Simulation summary

Within ωB97M-V//r2SCAN+rVV10, the reaction OH* + nPrCOOH → C4H7O2* + H2O (nPrCOOH = butanoic acid) on amorphous SiO2 film surface with an areal OH density of 4.1/nm² (cell footprint 1.45 nm²) (remark: r2SCAN+rVV10 missed its lab check on barriers; one patch of a glass that a learned potential made; the slab has a lower form) is found to have an activation barrier from the adsorbed state of 1.17 eV and an apparent barrier (transition state vs. separated reactants) of -0.14 eV. The etch step (*Si)2(*SiCl)Si• + CH3F(g) → (*Si)2(*SiCl)SiF + CH3(g) (the dangling bond taking F from CH3F) on (2×1)-reconstructed Si(100) surface with each dimer atom capped by a single Cl (computational cell spanning 1.18 nm² in the surface plane) was studied in RPBE//r2SCAN+rVV10 (remark: r2SCAN+rVV10 missed its lab check on barriers; semilocal DFT tends to lower or remove radicals' barriers), where its activation energy from the adsorbed state equals 0.65 eV, its E(TS) − E(separated reactants) equals 0.69 eV, its reverse activation energy relative to the adsorbed products equals 1.31 eV and its overall energy barrier (largest increase from any state to a subsequent one, including desorption) equals 0.69 eV.